First-principles data

formula & space group & functional & result \\
\hline
cubic SnMnCo$_2$ & Fm-3m, No. 225 & r2SCAN+DMFT at 600 K with a fixed double counting, paramagnetic & DMFT gap in the paramagnetic phase 0.0 eV; largest unscreened (instantaneous) local moment along one axis within DMFT 3.69 μB; largest PM-state long-lived site magnetic moment along one axis calculated with DMFT 3.53 μB \\
η2-CuAl & C2/m & derived from the filling of voids (a learned potential's choice of filling) & Li insertion capacity 115 mAh/g \\